First-principles data

When Hf at the Mo(110)/β-Si3N4(0001) coincidence interface (areal solute density 1/1.05 nm⁻², commensurate 15:2 surface cells, θ = 19.5°, ε(Si3N4) = 3.6%, 1.5%) is calculated with PBEsol (remark: not checked against measurements; an idealized interface, with no sites tried inside the Si3N4), the E_seg,min (from a bulk Mo substitutional site, negative if bound) is -1.26 eV.
When Cr at the Σ3 (110) twist grain boundary in bcc Mo (one solute atom per 0.84 nm²) is calculated with r2SCAN (remark: this method missed its lab check), the E_seg,min (from a bulk Mo substitutional site, negative if bound) is -0.05 eV.
We ran r2SCAN on Fe at the coincidence boundary between Mo (001) and TiN (001) (substitution at the most compressed Mo site, coverage one solute per 0.79 nm², 8 and 9 surface cells matched, relative rotation 45°, TiN strained -0.7% and -0.7%) (remark: not checked against measurements; an idealized interface, with no sites tried inside the TiN) and found that its segregation energy from substitutional solution in bulk molybdenum (negative when the solute is bound) is -0.59 eV.